- alpha-quartz silicon(IV) oxide (P3221), pair made of arsenic substituting for silicon and fluorine at an interstitial site, charge -1, spin 1/2, about C1 symmetry: r²SCAN on HSE06 geometries (remark: this charge is never the stable one) net spin on all the As atoms 0.42 electrons, net spin on all the F atoms 0.09 electrons, net spin on all the O atoms 0.48 electrons, net spin on all the Si atoms 0.01 electrons
- zinc-blende GaAs (F-43m), interstitial C, charge 0, spin 1, about Cs symmetry: PBEsol on HSE06 geometries net spin on all the As atoms 0.98 electrons, net spin on all the C atoms 0.69 electrons, net spin on all the Ga atoms 0.33 electrons